{"formula": "LuAgF4", "sg": "R-3m", "xc": "SevenNet-0 (machine-learned potential)", "remark": "without LO-TO splitting", "highest optical phonon frequency at Γ [cm⁻¹]": 436}